Calculated properties

We ran r²SCAN on w-GaN with 12.5% Ge and 4.17% compensating vacancies on the cation sublattice (0 GPa, Ga40Ge6N48 quasirandom supercell, single configuration) (remark: the same calculation in r2SCAN+rVV10 missed its lab check) and found that its basal-plane high-frequency permittivity ε∞,11, 3 ∥ c is 5.39 and its ε∞ (E ∥ c) is 5.54. We ran DFT-LDA on wurtzite GaN co-doped with Sr (16.7% of cation sites) and Ge (16.7% of cation sites) (0 GPa, Ga32Sr8Ge8N48 quasirandom supercell, single configuration) (remark: the same calculation in r2SCAN+rVV10 missed its lab check) and found that its basal-plane high-frequency permittivity ε∞,11, 3 ∥ c is 6.38 and its ε∞ (E ∥ c) is 6.48. When wurtzite AlN co-doped with Zn (8.33% of cation sites) and Ta (4.17% of cation sites) (0 GPa, Al42Zn4Ta2N48 quasirandom supercell, single configuration) is calculated with r²SCAN+rVV10 (remark: this method missed its lab check), the basal-plane high-frequency permittivity ε∞,11, 3 ∥ c is 4.51 and the ε∞ (E ∥ c) is 4.71. When wurtzite GaN co-doped with Zn (16.7% of cation sites) and Hf (16.7% of cation sites) ((0001) film, equibiaxial strain +2%, one SQS realization, cell contents Ga32Zn8Hf8N48) is calculated with DFT-LDA (remark: the same calculation in r2SCAN+rVV10 missed its lab check), the basal-plane high-frequency permittivity ε∞,11, 3 ∥ c is 6.46 and the ε∞ (E ∥ c) is 6.63. When wurtzite Al0.75Sc0.25N with Zn on 4.17% of the cation sites and Zr on 4.17% of the cation sites (stress-free, one quasi-random Al32Sc12Zr2Zn2N48 cell) is calculated with r²SCAN+rVV10 (remark: this method missed its lab check), the basal-plane high-frequency permittivity ε∞,11, 3 ∥ c is 5.03 and the ε∞ (E ∥ c) is 5.28. We ran r²SCAN on wurtzite AlN with Li on 12.5% of the cation sites and Ta on 12.5% of the cation sites (stress-free, one quasi-random Al36Li6Ta6N48 cell) (remark: the same calculation in r2SCAN+rVV10 missed its lab check; the gap is narrow, which makes responses unsure) and found that its basal-plane high-frequency permittivity ε∞,11, 3 ∥ c is 5.29 and its ε∞ (E ∥ c) is 6.04. We ran r²SCAN on Lu-doped wurtzite Al0.83Sc0.17N with Lu on 4.17% of cation sites (0 GPa, Al38Sc8Lu2N48 quasirandom supercell, single configuration) (remark: the same calculation in r2SCAN+rVV10 missed its lab check) and found that its basal-plane high-frequency permittivity ε∞,11, 3 ∥ c is 4.70 and its ε∞ (E ∥ c) is 4.88. When wurtzite Al0.67Sc0.33N with As on 2.08% of the anion sites (stress-free, one quasi-random Al32Sc16N47As cell) is calculated with GGA-PBEsol (remark: the same calculation in r2SCAN+rVV10 missed its lab check), the basal-plane high-frequency permittivity ε∞,11, 3 ∥ c is 5.56 and the ε∞ (E ∥ c) is 5.94. When AlN in the wurtzite structure with 25% Mg and 25% Zr cation substitution in the form of all-dopant cation columns along the c direction (σ = 0, Al24Mg12Zr12N48 supercell) is calculated with r²SCAN+rVV10 (remark: this method missed its lab check), the basal-plane high-frequency permittivity ε∞,11, 3 ∥ c is 5.14 and the ε∞ (E ∥ c) is 5.42. We ran r²SCAN on Lu-doped wurtzite GaN with Lu on 8.33% of cation sites ((0001) film, equibiaxial strain +1%, one SQS realization, cell contents Ga44Lu4N48) (remark: the same calculation in r2SCAN+rVV10 missed its lab check) and found that its basal-plane high-frequency permittivity ε∞,11, 3 ∥ c is 5.59 and its ε∞ (E ∥ c) is 5.69. We ran r²SCAN on wurtzite AlN with In on 12.5% of the cation sites and Gd on 12.5% of the cation sites (stress-free, one quasi-random Al36In6Gd6N48 cell) (remark: the same calculation in r2SCAN+rVV10 missed its lab check) and found that its basal-plane high-frequency permittivity ε∞,11, 3 ∥ c is 4.97 and its ε∞ (E ∥ c) is 5.14. When Sc-doped wurtzite GaN with Sc on 37.5% of cation sites (0 GPa, Ga30Sc18N48 quasirandom supercell, single configuration) is calculated with r²SCAN (remark: the same calculation in r2SCAN+rVV10 missed its lab check), the basal-plane high-frequency permittivity ε∞,11, 3 ∥ c is 5.77 and the ε∞ (E ∥ c) is 5.95. When wurtzite GaN co-doped with Zn (8.33% of cation sites) and Hf (8.33% of cation sites) ((0001) film, equibiaxial strain -2%, one SQS realization, cell contents Ga40Zn4Hf4N48) is calculated with DFT-LDA (remark: the same calculation in r2SCAN+rVV10 missed its lab check), the basal-plane high-frequency permittivity ε∞,11, 3 ∥ c is 5.91 and the ε∞ (E ∥ c) is 6.29. When wurtzite AlN co-doped with Mg (37.5% of cation sites) and W (12.5% of cation sites) (0 GPa, Al24Mg18W6N48 quasirandom supercell, single configuration) is calculated with HSE (remark: the same calculation in r2SCAN+rVV10 missed its lab check), the basal-plane high-frequency permittivity ε∞,11, 3 ∥ c is 4.95 and the ε∞ (E ∥ c) is 5.34. When Nd-doped wurtzite GaN with Nd on 25% of cation sites (0 GPa, Ga36Nd12N48 quasirandom supercell, single configuration) is calculated with r²SCAN (remark: the same calculation in r2SCAN+rVV10 missed its lab check), the basal-plane high-frequency permittivity ε∞,11, 3 ∥ c is 6.35 and the ε∞ (E ∥ c) is 6.36. We ran DFT-LDA on wurtzite-type AlN containing O at 6.25% of anion sites and charge-balancing cation vacancies at 2.08% of cation sites (σ = 0, Al47N45O3 supercell) (remark: the same calculation in r2SCAN+rVV10 missed its lab check) and found that its basal-plane high-frequency permittivity ε∞,11, 3 ∥ c is 4.34 and its ε∞ (E ∥ c) is 4.54.